Computed values

When wurtzite GaN with Sr on 25% of the cation sites and Ti on 25% of the cation sites (stress-free, one quasi-random Ga24Sr12Ti12N48 cell, single domain) is calculated with r²SCAN (remark: not checked against measurements), the piezoelectric tensor component e33 is 1.09 C/m², the piezoelectric tensor component e31 is -0.31 C/m², the piezoelectric tensor component e15 is -0.24 C/m² and the effective e31 of a clamped film is -0.84 C/m².
When Be dissolved in cubic nickel monoaluminide in Pm-3m (chemical potentials bounded by the elemental phases or spontaneous vacancy formation, competing compounds not considered) is calculated with r²SCAN (remark: this method missed its lab check; this route is in doubt), the Ni-rich equilibrium activation enthalpy of diffusion via V_Ni, with its most stable site as the zero of energy is 5.48 eV, the equilibrium activation energy Q for diffusion via Al vacancies in the Ni-rich limit, measured from its lowest-energy site is 3.07 eV, the equilibrium activation energy Q for diffusion via Ni vacancies in the Al-rich limit, measured from its lowest-energy site is 2.59 eV and the Al-rich equilibrium activation enthalpy of diffusion via V_Al, with its most stable site as the zero of energy is 4.41 eV.
When nitrogen-doped t-HfO2 (P42/nmc), anion-site dopant fraction 3.12%, compensating oxygen-vacancy fraction 1.56% of O sites (constrained to polar-phase (001) (ε_biaxial = 0%), own most stable orientation, Hf32O61N2 per cell) is calculated with r2SCAN+rVV10 (remark: the tetragonal cell is distorted, and is tetragonal only on average), the density (ρ) is 10.481 g/cc and the effective polar phonon frequency is 259 cm^-1.
When Rh on Hf's site in monoclinic HfO2 in P21/c (charge +1, spin 1, about C1 symmetry, nucleus: Rh with 6 O at 1.84 to 2.14 Å, part of the defect and with the most spin) is calculated with PBEsol on HSE06 geometries, the Voronoi spin population of the atom is 1.002 electrons.
When Nb on Al's site in rhombohedral LaAlO3 in R-3c is calculated with r²SCAN, the Bader charge on Nb for defect charge state q = +2 is 2.84 e, the Bader charge on Nb for defect charge state q = +1 is 2.48 e, the Bader charge on Nb for defect charge state q = 0 is 2.12 e and the Bader charge on Nb for defect charge state q = -1 is 1.78 e.
When the gas-phase reaction of the precursor Ru(cod)(CO)2 with the co-reactant CH4, giving RuH(CH3)(cod)(CO)2 by oxidative addition (cod: 1,5-cyclooctadiene) is calculated with ωB97X-D3(BJ), the entropy of activation at 298 K and 1 bar (singlet pathway, from separated reactants) is -150.7 J/(mol K) and the zero-point energy correction to the activation enthalpy from separated reactants (singlet pathway) is 1.1 kJ/mol.
We ran HSE06 on an O vacancy near the interface of nitrided SiO2 on 4H-SiC(11-20) (2.0 Å from interface 1 in a-SiO2, coordinated by 2 Si) (remark: one site in one model) and found that its net magnetic moment (spin only) in charge state +1 is 1 μ_B, its shortest Si-Si distance across the vacancy in charge state +1 is 4.09 Å and its Hirshfeld spin moment of the Si atom carrying the most spin, charge state +1 is 0.63 μ_B.
When one H2 molecule in amorphous Hf2Si2O5N2 is calculated with rev-vdW-DF2 on r2SCAN+rVV10 geometries (remark: not checked against measurements; a learned potential made the glass), the dissolution energy at the most favourable site (referenced to the free gas, negative for binding, 5-cell median) is -0.02 eV.
When Au on C's site in C in Fd-3m (charge +1, spin 1, about C3v symmetry, nucleus: C with 4 C at 1.51 to 1.56 Å and 1 Au at 2.52 Å, 2.52 Å from the atom with the most spin, mean of 3 alike) is calculated with PBEsol on HSE06 geometries, the isotropic ¹³C hyperfine coupling constant is -4.84 MHz, the anisotropic ¹³C HFC A_aniso (A∥ = A_iso + 2A_aniso) is 0.53 MHz and the Voronoi spin population of the atom is 0.002 electrons.
We ran HSE06 on substrate-free 1L 2H-MoS2 with one Ta adatom (remark: the same atoms are lower as another defect; not checked against measurements) and found that its binding energy of the free neutral atom to the sheet (positive if bound) is 2.62 eV.
When the decomposition of surface-bound HCOOH to surface-bound HCOO and H on Mo(110) with 5.3 coadsorbed I atoms per nm² (cell cross-section 1.12 nm^2) is calculated with rev-vdW-DF2 (remark: this method missed its lab check on clean surfaces' barriers; the layer rearranges into a higher form than its reference, and a lower one may exist), the barrier height from the adsorbed reactant to the transition state is 0.30 eV, the activation barrier for the back reaction starting from separately adsorbed products is 1.43 eV and the difference in gas-referenced transition-state energy between the covered and clean surfaces (covered − clean) is 0.55 eV.
We ran PBEsol on r2SCAN geometries on interstitially incorporated V in amorphous Ru46W28N26 (optimized from starting points in the largest free-volume pockets, avg. over sites) (remark: the same calculation in r2SCAN missed its lab check; a learned potential made the glass; some hops end in hardly any well; the glass settled further at some sites; single hops understate the barrier to diffusion) and found that its single-hop diffusion barrier, easiest hop is 1.07 eV and its saddle-point energy of the lowest-barrier hop relative to bulk V is 0.02 eV.
We ran HSE06 on a cadmium substitutional on gallium (CdGa) in monoclinic gallium sesquioxide (octahedrally coordinated Ga site, q = -1) and found that its on-site IFC of Cd (softest axis) is 9.2 eV/Å², its intermediate principal value of the onsite force-constant tensor Φii of the cadmium atom is 15.3 eV/Å² and its maximum principal value of the onsite force-constant tensor Φii of the cadmium atom is 17.4 eV/Å².
When the saddle point for the gas-phase RuOF4 + HI → RuOF3I + HF protonolysis reaction (singlet PES) is calculated with ωB97X-D3(BJ), the length of the breaking Ru–F bond is 1.97 Å, the Mayer bond order (MBO) of the Ru–F bond being broken is 0.59, the length of the breaking H–I bond is 1.68 Å, the Mayer bond order (MBO) of the H–I bond being broken is 0.79, the forming Ru–I bond length is 2.78 Å and the Mayer bond order of the forming Ru-I bond is 0.71.
We ran B3LYP-D4/C-PCM on the first intermediate in the aqueous oxidation of the Si-C bond of SiF3-CH2SiH3 (a cluster model of SiC or SiCO) by H2O2 with F⁻ (3 further explicit waters, etchant at 1 mol/L, its parts already together, multistep oxidation; at this point: adduct) and found that its Si-C bond distance (bond to the leaving group) is 1.857 Å.
We ran r2SCAN+rVV10 on Zn0.67Mg0.33O in the zinc blende structure with sodium occupying 8.33% of the cation sites and compensating vacancies at 4.17% of the oxygen sites (cell and ions relaxed to zero stress, single Zn28Mg16Na4O46 SQS cell) and found that its effective CN of Zn is 3.8, its average length of bonds to Zn is 1.958 Å, its effective CN of Mg is 4.0, its average length of bonds to Mg is 1.961 Å, its effective CN of Na is 3.2 and its average length of bonds to Na is 2.175 Å.